DFT results

- SrGaN (space group P4/nmm): r²SCAN number of 4s electrons per gallium atom in filled states 1.2, barycentre of the filled part of the Ga 4s band referenced to the Fermi energy -5.64 eV, number of 4p electrons per gallium atom in filled states 1.6, barycentre of the filled part of the Ga 4p band referenced to the Fermi energy -2.96 eV, number of 2p electrons per nitrogen atom in filled states 4.5, barycentre of the filled part of the N 2p band referenced to the Fermi energy -2.18 eV
- Nb₆VMo₅ (space group Immm): r²SCAN mean atomic volume 16.6 Å3/atom
- MgWRu₂ (space group P4/mmm): r²SCAN formation enthalpy -0.13 eV atom⁻¹
- KSc₃Cr₂O₈(OH)₆ (space group R3̄m): r²SCAN zz component of the H electric-field-gradient tensor in its principal axis system 3.94 ×10²¹ V/m², quadrupole asymmetry parameter for hydrogen 0.04, magnitude of e²qQ/h at the H site 0.273 MHz, position of the highest-frequency peak in the hydrogen NQR spectrum 0.207 MHz